| Crystal | Symmetry | Case | Functional | Formation energy from the elements [eV/atom] |
|---|---|---|---|---|
| MnAl3Ge | Pmm2 | - | r2SCAN | -0.09 |
| Fe2AlS4 | Fd-3m | - | r2SCAN | -0.74 |
| CrGe3 | Pmma | - | r2SCAN | 0.09 |
| AcAlO3 | Pm-3m, no. 221 | - | r2SCAN | -3.61 |
| YNi4PSe4 | C2/m, no. 12 | - | r2SCAN+rVV10 | -0.80 |
| Sc2ZrTaN5 | P-1 | - | r2SCAN | -1.76 |
| Au2CdZn | Fm-3m | - | r2SCAN+rVV10 | -0.17 |
| SnMo3SiN5 | P-3, no. 147 | nonmagnetic calculation | r2SCAN+rVV10 | -0.61 |
| silicon mononitride | P63/mmc, no. 194 | - | r2SCAN | -0.82 |
| In4B | P2/m, no. 10 | - | r2SCAN | 0.06 |
| AgBi2SbO6 | Pc, no. 7 | - | r2SCAN+rVV10 | -1.25 |
| La2Nb6W3Te3O36 | P-3m1 | - | r2SCAN | -2.34 |